compound & symmetry & system & method & remark & interatomic distance from Zr to each of its 3 nearest C among the neighbours of Zr and of its original site [angstrom] & Zr–C bond-stretching force constant k (3 closest C among the neighbours of Zr and of its original site) [eV/Å²] & interatomic distance from Zr to each of its 3 nearest Si among the neighbours of Zr and of its original site [angstrom] & Zr–Si bond-stretching force constant k (3 closest Si among the neighbours of Zr and of its original site) [eV/Å²] & 4th shortest Zr···Si contact distance among Si atoms adjacent to Zr or to its initial position [angstrom] & Zr–Si bond-stretching force constant (4th closest Si atom among the neighbours of Zr and of its original site) [eV/Å²] \\
\hline
3C-SiC & F-43m & Zr on C's site, neutral, Zr relaxed off the site, like an interstitial beside a vacancy & PBEsol & from a small supercell, whose images affect the defect strongly & 2.36 & 6.0 & 2.37 & 14.7 & 2.75 & 4.9 \\